Simulation summary

Cd2MnSnO6 [R3] by r2SCAN -> lowest optical vibration at Γ 111 cm⁻¹
CsCd2I5 [P2_1/m] by r²SCAN+rVV10 -> lowest optical vibration at Γ -35 cm⁻¹, highest vibration at Γ, with the longitudinal shift 207 cm⁻¹
Mn2FeTaO6 [R3] by r²SCAN+U -> lowest optical vibration at Γ 130 cm⁻¹
Na2Zr(OH)6 [R-3] by r²SCAN+rVV10 -> lowest optical vibration at Γ -211 cm⁻¹, highest vibration at Γ, with the longitudinal shift 3800 cm⁻¹
silicon monotelluride (SiTe) [Cmc2_1] by r²SCAN+rVV10 -> lowest optical vibration at Γ 58 cm⁻¹, highest vibration at Γ, with the longitudinal shift 510 cm⁻¹
KBaGdMo3O12 [C2] by r²SCAN+U -> lowest optical vibration at Γ 59 cm⁻¹
Li2FeScSi4O12 [C2] by r²SCAN+U -> lowest optical vibration at Γ 86 cm⁻¹
InGeTe3 [P-31m] by r²SCAN+rVV10 -> lowest optical vibration at Γ 34 cm⁻¹, highest vibration at Γ, with the longitudinal shift 286 cm⁻¹, largest principal static permittivity 22.3
ZrV2O6 [Cm] by r²SCAN+U -> lowest optical vibration at Γ 118 cm⁻¹
Li2MnSnSe4 [I-4] by r2SCAN -> lowest optical vibration at Γ 65 cm⁻¹
Sc3VO6 [R-3] by r²SCAN+U -> lowest optical vibration at Γ 150 cm⁻¹
ZnScGaO4 [R3m] by r²SCAN+rVV10 -> lowest optical vibration at Γ 104 cm⁻¹, highest vibration at Γ, with the longitudinal shift 703 cm⁻¹
Y2Cr2O7 [I4_1/a] by r²SCAN+U -> lowest optical vibration at Γ 30 cm⁻¹
Ag2MnSiS4 [I-4] by r2SCAN -> lowest optical vibration at Γ 29 cm⁻¹
Tl2CdSnS4 [I-42m] by r²SCAN+rVV10 -> lowest optical vibration at Γ 23 cm⁻¹, highest vibration at Γ, with the longitudinal shift 366 cm⁻¹, largest principal static permittivity 45.2
Ni2Mn3O8 [C2/m] by r²SCAN+U -> lowest optical vibration at Γ 183 cm⁻¹
γ-Cu3SbS3 by r²SCAN+rVV10 -> lowest optical vibration at Γ 37 cm⁻¹, highest vibration at Γ, with the longitudinal shift 352 cm⁻¹, mean frequency of the polar vibrations 96 cm⁻¹
Ca2AlF7 [Pnma] by r²SCAN+rVV10 -> lowest optical vibration at Γ 61 cm⁻¹, highest vibration at Γ, with the longitudinal shift 713 cm⁻¹
Fe3CrV4O16 [P2/m] by r²SCAN+U -> lowest optical vibration at Γ 101 cm⁻¹
lithium nickel silicate (Li2NiSiO4) [Pmn2_1] by r²SCAN+U -> lowest optical vibration at Γ 122 cm⁻¹
Gd3FeO6 [Cmc2_1] by r2SCAN -> lowest optical vibration at Γ 74 cm⁻¹
Na5Mn3Sb2O10 [P1] by r²SCAN+U -> lowest optical vibration at Γ 80 cm⁻¹
MgMnCr4O8 [F-43m] by r²SCAN+U -> lowest optical vibration at Γ 194 cm⁻¹
Cs3HgI5 [Pbca] by r²SCAN+rVV10 -> lowest optical vibration at Γ 14 cm⁻¹, highest vibration at Γ, with the longitudinal shift 144 cm⁻¹
Ca3CdTe4 [P-43m] by r²SCAN+rVV10 -> lowest optical vibration at Γ 35 cm⁻¹, highest vibration at Γ, with the longitudinal shift 224 cm⁻¹, mean frequency of the polar vibrations 124 cm⁻¹
α-gallium germanium telluride by r²SCAN+rVV10 -> lowest optical vibration at Γ 42 cm⁻¹, highest vibration at Γ, with the longitudinal shift 297 cm⁻¹, static permittivity across the layers 8.79
Mn2V3O8 [C2/m] by r²SCAN+U -> lowest optical vibration at Γ 136 cm⁻¹
GaMoO4 [I4_1md] by r²SCAN+U -> lowest optical vibration at Γ 143 cm⁻¹
Fe15O16 [P1] by r²SCAN+U -> lowest optical vibration at Γ 86 cm⁻¹
AgMgGaSe3 [Cm] by r²SCAN+rVV10 -> lowest optical vibration at Γ 32 cm⁻¹, highest vibration at Γ, with the longitudinal shift 333 cm⁻¹
Zn2MnTa2O8 [C2/c] by r²SCAN+U -> lowest optical vibration at Γ 62 cm⁻¹
MgGa2SiN4 [I-42m] by r²SCAN+rVV10 -> lowest optical vibration at Γ 213 cm⁻¹, highest vibration at Γ, with the longitudinal shift 927 cm⁻¹, mean frequency of the polar vibrations 520 cm⁻¹